Task: estimate the r2SCAN+rVV10 result for an isolated Sn adatom on H-passivated Si(111) with one H per top-layer Si atom (remark: it has partly or wholly broken a bond of the surface).
Answer: minimum adatom–H distance in the ground-state adsorption geometry 1.78 Å, z$_{ad}$ − z$_{top}$(clean) at the lowest-energy site 1.05 Å, Bader partial charge at the energetically preferred site 0.64 e and abs(m$_s$) of the adatom from Hirshfeld partitioning, lowest-energy adsorption site 0.00 μB